Calculated properties

We ran DFT-PBEsol on HgInAs (space group C2/m, No. 12) (uniaxially strained by +1.2% along [001]) and found that its lattice parameter along the a axis is 5.846 Å, its length of lattice vector b is 5.715 Å, its unit-cell edge length c is 8.977 Å, its ρ_calc is 9.191 g cm⁻³, its average nearest-neighbor distance is 2.790 Å and its shortest center-to-vertex distance in the As coordination polyhedron is 2.601 Å.